* CdZn4S5 (R3m): r2SCAN enthalpy of formation -0.93 eV atom⁻¹
* CsBa5Ta4Nb2O18 (Pmmm): PBEsol enthalpy of formation -2.93 eV atom⁻¹
* rhombohedral Tb4YN3 (#160): r2SCAN enthalpy of formation -1.43 eV atom⁻¹
* trigonal Al6TeO12 (#163): HSE06 enthalpy of formation -2.66 eV atom⁻¹
* Cu6TiWTe8 (F-43m): r2SCAN enthalpy of formation -0.28 eV atom⁻¹
* orthorhombic Zr(CN2)2 (#60): r2SCAN+rVV10 enthalpy of formation -0.60 eV atom⁻¹
* tetragonal CdIn3Sn2 (#123): r2SCAN enthalpy of formation 0.09 eV atom⁻¹
* tetragonal Mg2AlAsN4 (#82): r2SCAN+rVV10 enthalpy of formation -0.94 eV atom⁻¹
* Li2PtGe2 (I41/amd): r2SCAN enthalpy of formation -0.53 eV atom⁻¹
* AlGe2P (R3m): r2SCAN enthalpy of formation -0.28 eV atom⁻¹
* rhombohedral HgIn2Se2 (#166): r2SCAN+rVV10 enthalpy of formation -0.43 eV atom⁻¹
* rhombohedral Cs3K7Zn4Sn4Te17 (#160): r2SCAN+rVV10 enthalpy of formation -0.81 eV atom⁻¹
* K7Pd6Se12I (R3m): HSE06 enthalpy of formation -0.84 eV atom⁻¹
* orthorhombic HgCdAs4 (#22): r2SCANh enthalpy of formation -0.06 eV atom⁻¹
* monoclinic strontium cyanamide (#12): r2SCANh enthalpy of formation -0.97 eV atom⁻¹; vs experiment: SrCN2 (phase not stated): formation enthalpy = -72.5 kcal/mol, or -0.786 eV/atom (298 K)
* tetragonal Rb2MgH4 (#139): HSE06 enthalpy of formation -0.26 eV atom⁻¹
* monoclinic MgInGaSnN4 (#7): r2SCANh enthalpy of formation -0.43 eV atom⁻¹
* monoclinic bismuth phosphide (#12): r2SCAN enthalpy of formation 0.07 eV atom⁻¹
* hexagonal BaMo3Te3 (#176): r2SCAN+rVV10 enthalpy of formation -0.73 eV atom⁻¹
* orthorhombic Y2Ti3O9 (#19): r2SCAN enthalpy of formation -3.54 eV atom⁻¹
* tetragonal BaBeSi (#129): rev-vdW-DF2 enthalpy of formation -0.22 eV atom⁻¹
* NH4Cl (R3m): rev-vdW-DF2 enthalpy of formation -0.62 eV atom⁻¹; vs experiment: NH4Cl (solid, Pm-3m): formation enthalpy = -74.95 kcal/mol (291 K)
* tetragonal FePd4 (#87): r2SCAN enthalpy of formation -0.12 eV atom⁻¹
* rhombohedral Ca2TiTa2N5 (#160): r2SCAN enthalpy of formation -1.49 eV atom⁻¹